Calculated properties

r²SCAN run on hexagonal ordered Mg0.75Cd0.25 in #194 (remark: doubtful: the k-mesh, or the interpolation on it, may be too coarse) finished: electronic DOS in a window of about ±0.4 eV centered on the Fermi energy = 0.287 states/eV per atom
LDA run on diamond-cubic germanium finished: electronic DOS in a window of about ±0.4 eV centered on the Fermi energy = 0.044 states/eV per atom
LDA run on cubic Ta3Mo in #225 finished: electronic DOS in a window of about ±0.4 eV centered on the Fermi energy = 0.987 states/eV per atom, mixing energy relative to Mo and Ta in the Im-3m structure = -72.40 meV/atom
GGA-PBEsol run on Sc2ZnCd in Fm-3m finished: electronic DOS in a window of about ±0.4 eV centered on the Fermi energy = 0.922 states/eV per atom, polycrystalline shear modulus in the Voigt-Reuss-Hill approximation = 39.91 GPa, polycrystalline Young's modulus (Hill) = 102.6 GPa, ω_max(Γ) of the simulation cell = 207.6 cm⁻¹, ScZn–ScCd mixing energy (Pm-3m endmembers as reference) = 25.04 meV/atom, Poisson's ratio from the Hill-averaged bulk and shear moduli = 0.286
SCAN run on rock-salt zirconium carbide finished: electronic DOS in a window of about ±0.4 eV centered on the Fermi energy = 0.141 states/eV per atom
GGA-PBE run on trigonal titanium aluminide (TiAl) in #164, superlattice with a 4 + 4 repeat finished: electronic DOS in a window of about ±0.4 eV centered on the Fermi energy = 0.912 states/eV per atom
GGA-PBE run on rock-salt TaC in Fm-3m finished: electronic DOS in a window of about ±0.4 eV centered on the Fermi energy = 0.305 states/eV per atom
GGA-PBEsol run on trigonal Mg3Lu2Sc in #164 finished: electronic DOS in a window of about ±0.4 eV centered on the Fermi energy = 1.018 states/eV per atom, MgLu–MgSc mixing energy (Pm-3m endmembers as reference) = 5.624 meV/atom, polycrystalline shear modulus in the Voigt-Reuss-Hill approximation = 26.73 GPa, polycrystalline Young's modulus (Hill) = 67.85 GPa, ω_max(Γ) of the simulation cell = 241.6 cm⁻¹, Poisson's ratio from the Hill-averaged bulk and shear moduli = 0.269
GGA-PBEsol run on hexagonal beryllium (Be) in #194 (remark: doubtful) finished: electronic DOS in a window of about ±0.4 eV centered on the Fermi energy = 0.064 states/eV per atom
GGA-PBE run on cubic Zn4Te3O in #215 (remark: doubtful) finished: electronic DOS in a window of about ±0.4 eV centered on the Fermi energy = 0.142 states/eV per atom
LDA run on rhombohedral MgSc in #166 finished: electronic DOS in a window of about ±0.4 eV centered on the Fermi energy = 1.112 states/eV per atom
RPBE run on hexagonal HfNb3B8 in #191 finished: electronic DOS in a window of about ±0.4 eV centered on the Fermi energy = 0.289 states/eV per atom
GGA-PBEsol run on cubic TaAu3 in #225 finished: electronic DOS in a window of about ±0.4 eV centered on the Fermi energy = 0.391 states/eV per atom, ω_max(Γ) of the simulation cell = 140.8 cm⁻¹
GGA-PBE run on AlB2-type tantalum diboride finished: electronic DOS in a window of about ±0.4 eV centered on the Fermi energy = 0.332 states/eV per atom
r2SCAN+D3(BJ) run on tetragonal ordered Ba0.5Sr0.5 in #123 finished: electronic DOS in a window of about ±0.4 eV centered on the Fermi energy = 1.488 states/eV per atom
GGA-PBEsol run on rock-salt ScN in Fm-3m finished: electronic DOS in a window of about ±0.4 eV centered on the Fermi energy = 0.039 states/eV per atom, polycrystalline shear modulus in the Voigt-Reuss-Hill approximation = 167.8 GPa, polycrystalline Young's modulus (Hill) = 399.3 GPa, C11 = 431.9 GPa, C12 = 106.2 GPa, C44 = 171.1 GPa
PW91 run on tetragonal ordered Ta0.5Nb0.5C in #123 (remark: doubtful) finished: electronic DOS in a window of about ±0.4 eV centered on the Fermi energy = 0.332 states/eV per atom
WC run on Ga in Cmce finished: electronic DOS in a window of about ±0.4 eV centered on the Fermi energy = 0.235 states/eV per atom
GGA-PBEsol run on tetragonal ZrInN2 in #123, superlattice with a 1 + 1 repeat finished: electronic DOS in a window of about ±0.4 eV centered on the Fermi energy = 0.284 states/eV per atom, direction-averaged Drude plasma frequency = 6.264 eV, intraband plasma frequency ωp (E ∥ ab) = 6.658 eV, Drude plasma energy ħω_p along the c axis = 5.390 eV, directionally averaged resistivity–mean free path product = 10.52 10⁻¹⁶ Ω m², basal-plane ρλ = 9.672 10⁻¹⁶ Ω m²
AM05 run on bcc vanadium finished: electronic DOS in a window of about ±0.4 eV centered on the Fermi energy = 1.559 states/eV per atom
LDA run on L10 CuPd in #123 (remark: doubtful) finished: electronic DOS in a window of about ±0.4 eV centered on the Fermi energy = 0.638 states/eV per atom
LDA run on half-Heusler magnesium silver antimonide finished: electronic DOS in a window of about ±0.4 eV centered on the Fermi energy = 0.153 states/eV per atom
GGA-PBEsol run on PdPt3 in Pm-3m (remark: doubtful) finished: electronic DOS in a window of about ±0.4 eV centered on the Fermi energy = 1.497 states/eV per atom
GGA-PBEsol run on cubic V3Cr in #225 finished: electronic DOS in a window of about ±0.4 eV centered on the Fermi energy = 1.259 states/eV per atom, ω_max(Γ) of the simulation cell = 297.7 cm⁻¹
MS2 run on bcc niobium finished: electronic DOS in a window of about ±0.4 eV centered on the Fermi energy = 1.337 states/eV per atom
GGA-PBEsol run on L12 Pt3Zn finished: electronic DOS in a window of about ±0.4 eV centered on the Fermi energy = 0.762 states/eV per atom, polycrystalline shear modulus in the Voigt-Reuss-Hill approximation = 84.75 GPa, polycrystalline Young's modulus (Hill) = 228.2 GPa, ω_max(Γ) of the simulation cell = 220.5 cm⁻¹, Poisson's ratio from the Hill-averaged bulk and shear moduli = 0.346, polycrystalline longitudinal sound velocity = 4.406 km s⁻¹
LDA (VWN) run on fcc palladium finished: electronic DOS in a window of about ±0.4 eV centered on the Fermi energy = 1.761 states/eV per atom
r²SCAN run on ScAlIn2 in P4/mmm finished: electronic DOS in a window of about ±0.4 eV centered on the Fermi energy = 0.373 states/eV per atom
MS2 run on AlB2-type titanium diboride in #191 finished: electronic DOS in a window of about ±0.4 eV centered on the Fermi energy = 0.133 states/eV per atom
revPBE run on alpha-tin in #227 finished: electronic DOS in a window of about ±0.4 eV centered on the Fermi energy = 0.067 states/eV per atom
GGA-PBEsol run on rhombohedral TaV2B6 in #166 finished: electronic DOS in a window of about ±0.4 eV centered on the Fermi energy = 0.424 states/eV per atom, polycrystalline shear modulus in the Voigt-Reuss-Hill approximation = 233.4 GPa, polycrystalline Young's modulus (Hill) = 557.0 GPa, ω_max(Γ) of the simulation cell = 929.5 cm⁻¹, TaB2–VB2 mixing energy (P6/mmm endmembers as reference) = 21.83 meV/atom, Poisson's ratio from the Hill-averaged bulk and shear moduli = 0.193
GGA-PBE run on rock-salt hafnium carbide finished: electronic DOS in a window of about ±0.4 eV centered on the Fermi energy = 0.148 states/eV per atom, direction-averaged Drude plasma frequency = 3.546 eV, directionally averaged resistivity–mean free path product = 27.36 10⁻¹⁶ Ω m²